1. CrCl3, free-standing 2D crystal, +3% in-plane biaxial strain: MS2 magnetization M 0.8 μB per atom
2. Co2BO3F (Pnma): r²SCAN magnetization M 0.0 μB per atom